crystal; symmetry; method; formation enthalpy [eV atom⁻¹]
NaBiNb2S4; R-3m; LDA; -1.17